compound; space group; case; theory; remark; result
Al2CN2O2; P63/mmc; -; r2SCAN; -; orientationally averaged effective hole mass (harmonic average) 1.388 m_0
SnSiO4; P63; -; PBEsol; -; "orientationally averaged effective hole mass (harmonic average) 2.984 m_0; highest Γ-point phonon frequency of the simulation cell 1128 cm⁻¹"
CdCu2SiTeS3; Cm; -; r2SCAN; -; "orientationally averaged effective hole mass (harmonic average) 0.803 m_0; highest Γ-point phonon frequency of the simulation cell 482.2 cm⁻¹; ΔH_mix relative to Cu2CdSiS4 (I-42m) and Cu2CdSiTe4 (I-42m) 36.43 meV/atom"
Sn2GeSi5; Pmm2; -; HSE06; -; "orientationally averaged effective hole mass (harmonic average) 0.161 m_0; Hill shear modulus 52.44 GPa; Young's modulus E in the Hill approximation 128.2 GPa; Voigt-Reuss-Hill Poisson ratio ν_VRH 0.223; empirical Vickers hardness estimate 7.918 GPa; isotropic aggregate VP 6.101 km s⁻¹"
CdZnSr2O2S2; Cm; -; r2SCAN; -; orientationally averaged effective hole mass (harmonic average) 0.584 m_0
Zn2SrO3; Immm; -; PBEsol; -; "orientationally averaged effective hole mass (harmonic average) 1.005 m_0; Hill shear modulus 57.58 GPa; Young's modulus E in the Hill approximation 150.8 GPa; Voigt-Reuss-Hill Poisson ratio ν_VRH 0.309; isotropic aggregate VP 5.869 km s⁻¹"
KRbCs2H4; Cmmm; -; r2SCAN+D3(BJ); doubtful; orientationally averaged effective hole mass (harmonic average) 0.747 m_0
ScAg3Cl6; R-3; -; PBEsol; doubtful; orientationally averaged effective hole mass (harmonic average) 0.998 m_0
AlRhZrSr; F-43m; -; WC; -; orientationally averaged effective hole mass (harmonic average) 0.256 m_0
SnLiP; P3m1; -; rev-vdW-DF2; doubtful: the gap is so narrow that the bands may be inverted; orientationally averaged effective hole mass (harmonic average) 0.354 m_0
MgNa2C2O6; R-3m; -; AM05; -; orientationally averaged effective hole mass (harmonic average) 1.721 m_0
Ca4SnPbTe6; C2/m; -; optPBE-vdW; -; "orientationally averaged effective hole mass (harmonic average) 0.225 m_0; highest Γ-point phonon frequency of the simulation cell 185.4 cm⁻¹; ΔH_mix relative to Ca2SnTe3 (Immm) and Ca2PbTe3 (Immm) 0.122 meV/atom"
MgLi2GeS2Se2; C2; -; LDA; doubtful; orientationally averaged effective hole mass (harmonic average) 0.681 m_0
Ta2AlScO8; Imm2; -; r2SCAN; -; orientationally averaged effective hole mass (harmonic average) 2.011 m_0
Ca2IrH5; I4mm; -; r2SCAN; -; orientationally averaged effective hole mass (harmonic average) 1.021 m_0
HgKRbTe; F-43m; -; r2SCAN+D3(BJ); -; orientationally averaged effective hole mass (harmonic average) 0.617 m_0
Ca2LiSbO; P4/mmm; -; PBEsol; doubtful: the gap is so narrow that the bands may be inverted; orientationally averaged effective hole mass (harmonic average) 0.079 m_0
ZnSiN2; R-3m; +2.4% [0001] uniaxial strain, lateral dimensions fixed; mBJ; -; orientationally averaged effective hole mass (harmonic average) 0.730 m_0
MgGeZn2SO3; Pmm2; -; r2SCAN+rVV10; doubtful; orientationally averaged effective hole mass (harmonic average) 3.712 m_0
ZnHgCa2S4; R3m; -; vdW-DF2; -; orientationally averaged effective hole mass (harmonic average) 0.438 m_0
Li3H2F; P-3m1; -; WC; -; orientationally averaged effective hole mass (harmonic average) 1.041 m_0
ScK2O6Cl; Fm-3m; -; PBEsol; doubtful; orientationally averaged effective hole mass (harmonic average) 1.576 m_0
ZrHf2Se5S; Cm; -; PBEsol; -; "orientationally averaged effective hole mass (harmonic average) 0.367 m_0; Hill shear modulus 32.67 GPa; Young's modulus E in the Hill approximation 79.55 GPa; highest Γ-point phonon frequency of the simulation cell 329.9 cm⁻¹; ΔH_mix relative to Hf2ZrS6 (Cm) and Hf2ZrSe6 (Cm) 1.031 meV/atom; Voigt-Reuss-Hill Poisson ratio ν_VRH 0.218"
AlPO3Se; P1; -; r2SCAN; -; orientationally averaged effective hole mass (harmonic average) 2.506 m_0